Computed values

A Ta-for-Nb substitution (Ta_Nb) in Mg₃Nb₆O₁₁ (P3̄m1) (substituted fraction x = 1/12) was studied in r²SCAN, where its a equals 6.050 Å, its cell length c equals 7.466 Å, its ⟨d_NN⟩ (dopant site, 5-fold coordination) equals 2.113 Å and its ΔV_atom/V_atom equals -0.015 %.

Ag substituting for Hg (next to 4 Te) in Hg2SeTe (R3m) (1 in 16) was studied in r²SCAN, where its a equals 4.484 Å, its cell length c equals 44.30 Å, its ⟨d_NN⟩ (dopant site, 4-fold coordination) equals 2.731 Å and its ΔV_atom/V_atom equals -1.052 %.

Ca2AgZn2P3 (P63/mmc) was studied in r²SCAN, where its a equals 4.163 Å and its cell length c equals 21.26 Å.

Within r²SCAN, Bi substituting for Sb in NaHgPbSb (F-43m) (1 in 8) is found to have an a of 7.706 Å, a ⟨d_NN⟩ (dopant site, 8-fold coordination) of 3.384 Å and a ΔV_atom/V_atom of 0.406 %.

Within r²SCAN, a Ga-for-Al substitution (Ga_Al) (site 9 of 9) in PtAgCuAl₉ (P4mm) (substituted fraction x = 1/36) is found to have an a of 2.812 Å, a cell length c of 23.35 Å, a ⟨d_NN⟩ (dopant site, 12-fold coordination) of 2.848 Å and a ΔV_atom/V_atom of 0.020 %.

Within r²SCAN, a Ga-for-Al substitution (Ga_Al) (site 1 of 2) in TiCoAl (P6₃/mmc) (substituted fraction x = 1/12) is found to have an a of 4.171 Å, a cell length c of 10.71 Å, a ⟨d_NN⟩ (dopant site, 14-fold coordination) of 2.727 Å and a ΔV_atom/V_atom of -0.064 %.

Within r²SCAN, a Fe-for-Pt substitution (Fe_Pt) in Ti₃Rh₂Pt₂ (C2/m) (substituted fraction x = 1/8) is found to have an a of 8.431 Å, a b-axis length of 3.912 Å, a cell length c of 6.524 Å, a ⟨d_NN⟩ (dopant site, 12-fold coordination) of 2.734 Å and a ΔV_atom/V_atom of -1.202 %.

A Ta-for-Ti substitution (Ta_Ti) (site 2 of 2) in Ti₄SnC₂P (P6̄m2) (substituted fraction x = 1/16) was studied in r²SCAN, where its a equals 3.183 Å, its cell length c equals 12.56 Å, its ⟨d_NN⟩ (dopant site, 3-fold coordination) equals 2.153 Å and its ΔV_atom/V_atom equals 0.231 %.